formula  symmetry  system  functional  remark  result
cyclo[CCHCHCHCCHCHCH]* → CHCHCCHCHCHCCH* on Rh(100)  -  -  r2SCAN+rVV10//rev-vdW-DF2  not checked against measurements  reaction energy for separately adsorbed reactants and products -1.43 eV
bare anatase TiO2(101)  -  band of the symmetric Mo-O stretch of O bonded to Mo and Ti (one mode per cell) at the reacting site after the step MoO2Cl* → MoO2* + Cl* (earlier: MoO2Cl2 dissociates at its bond to Cl), computational cell 1.2 nm² in area  rev-vdW-DF2  such values missed their lab check in r2SCAN+rVV10; the product may have lower forms  vibrational frequency in the harmonic approximation 820 cm^-1
CHOH on Cp-precovered Ru(10-15) (1.8 Cp/nm²)  -  slab area 1.69 × 10⁻¹⁴ cm² per cell  RPBE//rev-vdW-DF2  the same calculation in rev-vdW-DF2 missed its lab check on clean surfaces; the clean surface's cell may differ in width  ΔΔE_ads vs. clean surface (positive = weaker binding) -0.03 eV
diffusion of the pair of substitutional Ge and a vacancy on Ni sites along the Σ3 (111)[1-10] symmetric tilt grain boundary in CsCl-type NiAl  -  -  r2SCAN  not checked against measurements; a path might leave an antisite behind; a lower path may exist  activation energy for migration along [1-10] 2.40 eV; activation energy for migration along [11-2] 2.40 eV; lowest activation energy for migration along the boundary minus that in the bulk -0.46 eV; migration barrier in the easiest direction minus the bulk's, plus the segregation energy -1.81 eV
amorphous Ga-Zn oxide (Ga:Zn = 2:1)  -  Ga atom (bonded to 4 O; 3.85 Å from the defect) at an O vacancy holding one H (charge -1; as H on metal; the missing O was bonded to 2 Ga and 1 Zn; nearest metals Ga at 1.6 Å, Zn at 1.8 Å, Ga at 3.1 Å, Zn at 3.4 Å and Ga at 3.5 Å)  r2SCAN  not checked against measurements; a learned potential made the glass; metals trap two of the electrons; without the cell's charged background, about 0.2 eV higher per unit of positive charge; with the core hole its sign may differ  initial-state Ga 1s core-level shift (CLS) from the mean Ga binding energy in the defect-free film -0.05 eV; change in the atom's initial-state Ga 1s binding energy on introducing the defect -0.11 eV
layered hexagonal phase of GaN containing lithium at 8.33% and silicon at 16.7% of the cation sites, constrained to stay flat  -  0 GPa, Ga36Si8Li4N48 quasirandom supercell, single configuration  HSE06 on r2SCAN+rVV10 geometries  this method missed its lab check  theoretical VBM–CBM gap (counting any defect levels) 2.3 eV
an extra Ir atom in amorphous Zn2SiO4  -  charge +3, Fermi level at mid-gap, mean over cells' lowest sites  PBEsol on r2SCAN geometries  not checked against measurements; a learned potential made the glass  solution energy with bulk iridium as the reference state 2.60 eV; solution energy relative to a free Ir atom -5.78 eV
bulk Cu2O  Pn-3m  etch reaction 1/2 Cu2O(s) + HCl(g) + PMe3(g) → CuCl(PMe3)(g) + 0.5 H2O(g)  r2SCAN+rVV10  -  overall ΔE per removed atom -0.72 eV
reaction Ir(CH2CHCHCH2)(Cp)* → Ir(cyclo[CCHCHCHCH])(CH2CHCHCH2)* + H* on Ir(100)  -  -  rev-vdW-DF2  -  TS C···H distance (bond cleavage) 1.40 Å; imaginary frequency of the transition state (magnitude, rigid slab) 457 cm^-1; q_ads(TS), net Bader charge 0.17 e; ZPVE correction to the forward barrier height -0.10 eV
Er-doped m-Hf0.5Zr0.5O2 (P21/c), 6.25 cat% Er, with 1.56% compensating O vacancies  -  epitaxially strained to the (001) plane of the polar phase at 0% biaxial strain, in its own lowest-energy orientation, single Hf15Zr15Er2O63 SQS  r2SCAN+rVV10  -  mean atomic charge of Er from Bader analysis 2.21 e; mean atomic charge of Hf from Bader analysis 2.71 e
wurtzite GaN  -  substitutional Mn on the Ga site next to the Ga vacancy, charge -2, spin 3/2, about Cs symmetry, nucleus: Ga with 4 N at 1.94 to 1.95 Å, 3.2 Å from the atom with the most spin, mean of 2 alike, the higher in isotropic coupling's size of 2 such  r2SCAN on HSE06 geometries  may be spin-contaminated  e²qQ/h for ⁶⁹Ga -3.84 MHz; local spin population from Voronoi analysis 0.013 electrons
vacancy on the Si sublattice near the nitrided SiO2/4H-SiC interface on the polar faces  -  3.8 Å into the 4H-SiC from interface 2, the C face, (000-1), of 4H-SiC against nitrided SiO2, at a site bonded to 4 C  HSE06  one site in one model; the defect moves or rebonds away from this site; this method missed its lab check  isotropic C-13 HFC of the atom with the most spin, q = 0 63.4 MHz
aluminum substituting for germanium in a free-standing black-phosphorus-like puckered GeS monolayer  -  -  HSE06  such sites, shapes and spins missed their lab check  net magnetic moment from spin at q = +1 0.0 μ_B; d_min(Al–S) in charge state +1 2.26 Å; Bader charge of the Al atom in charge state +1 2.32 e; net magnetic moment from spin at q = 0 1 μ_B; d_min(Al–S) in charge state 0 2.22 Å; Bader charge of the Al atom in charge state 0 2.32 e
aq. reaction producing SiF(OH)3 + PH3 from HF + Si(OH)3(PH2)  -  non-ionized species at 1 mol·L⁻¹ in pure water, solvent not modeled explicitly  ωB97M-V/SMD//B3LYP-D4  checked against only a few measurements; the continuum hydrates HF too weakly  reaction Gibbs energy ΔrG at 25 °C -132.1 kJ mol⁻¹; electronic reaction energy -124.1 kJ mol⁻¹
clean (110) surface of molybdenum  -  I atom (bonded to 3 Mo of the surface) of reacted TiI4 (split into I3Ti (on Mo) and I (on Mo)), θ = 0.89 nm⁻²  RPBE ΔSCF on r2SCAN+rVV10 geometries  not checked against measurements; other products may be lower  core-level I 3d5/2 binding-energy shift (relative to I bonded to Ti in gaseous titanium tetraiodide, after adding the adsorbate-free surface's work function) -1.40 eV
amorphous InGaZnO4 of low density (5.53 g/cm³)  -  O atom (bonded to 2 In and 1 Zn; 3.16 Å from the defect) at an O vacancy holding two H (charge 0; as two H on metals; the missing O was bonded to 3 In and 1 Ga; nearest metals Ga at 1.9 Å, In at 2.3 Å, In at 2.4 Å, In at 2.8 Å and Zn at 3.3 Å)  HSE06 on r2SCAN geometries  such values missed their lab check; a learned potential made the glass; includes a lasting rearrangement of the glass  C_Q (e²qQ/h) of ¹⁷O 5.67 MHz
Al(C2H5)2Cl adsorbed on Al/Ru-terminated RuAl(110)  -  -  detailed balance with unit sticking on RPBE//rev-vdW-DF2  the same calculation in rev-vdW-DF2 missed its lab check on binding energies; some starts fell apart, so it may be short-lived  log10 k_des (s⁻¹) at 200 °C 11.2; log10 k_des (s⁻¹) at 300 °C 12.5; log10 k_des (s⁻¹) at 400 °C 13.5
α-cristobalite SiO2(101) with 4.9 single silanols per nm²  -  etch step (*O)3Si(CH3) + H2O(g) → (*O)2Si(CH3)(OH) + *OH (H2O breaking the Si-O back bond), 1.63 nm² cell  r2SCAN+rVV10  this method missed its lab check on barriers  activation energy Ea with respect to the adsorbed reactant state 2.09 eV
Nb at an W site in a-W64B20N16  -  site average  PBEsol on r2SCAN geometries  not checked against measurements; a learned potential made the glass  substitution energy relative to bulk Nb and bulk W -0.47 eV
reaction PtCl2(CO)2* → PtCl2(CO)* + CO* on Si-terminated PtSi(011) (axes b < a < c) precovered with 17.7 Pt per nm²  -  slab area 1.58 × 10⁻¹⁴ cm² per cell  RPBE//rev-vdW-DF2  the surface itself rearranges  saddle-point energy with respect to the gaseous reactant -1.16 eV
MgO  Fm-3m  substitutional B on the Mg site next to substitutional F on the O site, charge -1, spin 1/2, about Cs symmetry, nucleus: O with 6 Mg at 2.09 to 2.13 Å, 3.02 Å from the atom with the most spin, mean of 2 alike  r2SCAN on HSE06 geometries  -  e²qQ/h for ¹⁷O 0.34 MHz; local spin population from Voronoi analysis 0.012 electrons
Hf_Si close to the HfO2–Si(001) interface  -  1.3 Å into the Si from interface 2, the lower (001) face of Si against HfO2, at a site bonded to 4 Si  HSE06  one site in one model  total spin moment in charge state -2 0.00 μ_B; nearest-neighbour distance of the Hf atom (Hf–O), q = -2 2.158 Å; IAO charge of the Hf atom, charge state -2 0.90 e
diffusion of the interstitial C along the Σ3 (112)[1-10] symmetric tilt grain boundary in L12 Al3Sc  -  -  r2SCAN  not checked against measurements  activation energy for migration along [1-10] 1.34 eV; activation energy for migration along [11-1] 2.05 eV; lowest activation energy for migration along the boundary minus that in the bulk -0.63 eV; migration barrier in the easiest direction minus the bulk's, plus the segregation energy -1.42 eV
amorphous In-Ga-Zn-O (In:Ga:Zn = 1:3:2)  -  O atom (bonded to 1 In, 2 Ga and 1 Zn at 1.88 to 2.29 Å), defect-free quenched configuration #6  HSE06 on r2SCAN geometries  such values missed their lab check; a learned potential made the glass  C_Q (e²qQ/h) of ¹⁷O 2.78 MHz
CNH adsorbed on the (10-11) facet of Ni2Al3 with Al as the terminating layer  -  -  rev-vdW-DF2  this method missed its lab check  formation energy relative to CH4(g), NH3(g) and H2(g) 1.41 eV
non-crystalline Ga-Zn oxide of metal composition Ga:Zn = 1:2  -  O atom (neighbours Zn at 1.86 Å (which has 2 O), Zn at 1.90 Å (4 O), Zn at 2.05 Å (4 O), Zn at 2.10 Å (4 O); 2.67 Å from the defect) at an O vacancy (charge 0; the missing O was bonded to 1 Ga and 3 Zn; nearest metals Zn at 1.4 Å, Ga at 1.7 Å, Zn at 2.5 Å, Zn at 2.7 Å and Zn at 2.8 Å)  r2SCAN with half a core hole  such values missed their lab check; a learned potential made the glass  O K-edge XANES onset shift (same atom, with defect minus without) -0.27 eV; O K-edge XAS centroid shift vs. the same atom in the defect-free structure -0.24 eV
N vacancy plus F close to the interface between Si3N4 and a polar face of Al0.25Ga0.75N  -  1.2 Å into a-Si3N4 from interface 1, where Si3N4 meets the metal-polar (0001) face of Al0.25Ga0.75N  HSE06  one site in one model; a metastable level; this method missed its lab check  trap energy ET − EV for the +2/+1 transition, with respect to the Al0.25Ga0.75N valence band 2.82 eV; trap energy ET − EV for the +1/0 transition, with respect to the Al0.25Ga0.75N valence band 2.15 eV
diamond cubic Si  Fd-3m  In on Si's site next to interstitial O, net spin 1 μB at charge 0 and 0 μB at charge -1  HSE06  the pair isn't bound at some charges; one vibration describes it poorly; from an extrapolated curve; such barriers missed their lab check, and real ones can be far lower  Marcus electron-capture barrier, q = 0 0.17 eV; classical h⁺ capture barrier (CCD curve crossing, q_initial = -1) 0.02 eV; Marcus barrier for hole capture in charge state -1 0.00 eV
gas-phase DEA pathway of Co(CF3)(CO)3 with Co(CO)3⁻ as the ionic fragment and CF3 as the neutral fragment  -  -  PBE0-D3(BJ)//ωB97X-D3(BJ)  not checked against measurements; the double hybrid and the other functionals disagree; a ground state's spin is unsure  reaction threshold energy from thermochemistry at 0 K 0.27 eV
Si-Si scission by OH⁻(aq) (Si model cluster: SiH(SiH3)2-SiH3)  -  extra explicit waters: 6, etchant: 1 M, mechanism: associative  ωB97M-V/SMD//B3LYP-D4  this method missed its lab check  Gibbs energy change ΔG for forming the prereaction complex from the separated reactants at 25 °C 28.9 kJ mol⁻¹; Gibbs free energy of the first transition state (Si-O bond formation) relative to the separated reactants at 25 °C 48.4 kJ mol⁻¹; G_rel of the 1st intermediate (adduct, T = 25 °C, referenced to separated reactants) 29.5 kJ mol⁻¹; Gibbs energy change from the separated reactants to transition state 2 (Si–Si bond scission) at 25 °C 59.4 kJ mol⁻¹; relative free energy of the bond-cleaved second intermediate bearing a new group on its center (25 °C, sum of isolated reactants set to zero) 45.1 kJ mol⁻¹; G_rel of the 3rd TS (H transfer, T = 25 °C, zero at separated reactants) 46.1 kJ mol⁻¹
Re + Ir system (two neutral atoms in free space)  -  lowest electronic state found, classical scattering, repulsive part of the potential, vs. center-of-mass energy  scalar-relativistic CCSD(T)  not checked against measurements; less sure, as one determinant describes the pair poorly  MTCS at 100 eV 5.19 Å²
oxygen at an interstitial site near the junction of orthorhombic-phase Hf0.5Zr0.5O2(100) and amorphous SiO2  -  0.4 Å into the orthorhombic Hf0.5Zr0.5O2 from interface 2, bonded to 1 Hf + 1 Si + 1 Zr at charge +2, bonded to 1 Hf + 1 Si + 1 Zr at charge -2  HSE06  one site in one model; a metastable level; the defect moves or rebonds away from this site; this method missed its lab check  trap energy above the o-Hf0.5Zr0.5O2 valence band maximum, 0/-1 transition 3.37 eV; (0/-1) charge transition level relative to the o-Hf0.5Zr0.5O2 CBM, measured downward 2.20 eV; (0/-1) charge transition level above the a-SiO2 VBM 3.82 eV; thermodynamic transition level (0/-1), energy below the conduction band minimum of amorphous SiO2 3.66 eV; trap energy above the o-Hf0.5Zr0.5O2 valence band maximum, -1/-2 transition 1.47 eV; (-1/-2) charge transition level relative to the o-Hf0.5Zr0.5O2 CBM, measured downward 4.09 eV